LiFeO$_{2}$ (space group I4$_{1}$/amd) (parallel magnetic moments) was studied in r2SCAN meta-GGA (remark: doubtful), where its magnetic moment equals 1.24 μB per atom.

HCoOCl (space group P6$_{3}$mc) (parallel magnetic moments) was studied in DFT-LDA, where its magnetic moment equals 0.75 μB per atom.

Within DFT (PBEsol), Fe$_{7}$Pt (space group Pmmm) (at the lattice parameters of Fe$_{7}$Ni) is found to have a magnetic moment of 2.08 μB per atom.

Within r²SCAN+rVV10, Sc$_{2}$ZrTiCo$_{4}$ (space group P4/mmm) (remark: doubtful) is found to have a magnetic moment of 0.28 μB per atom.